DFT results

| formula | space group | functional | magnetization M [μB per atom] |
|---|---|---|---|
| ReCsCl6 | #148 | DFT-LDA | 0.25 |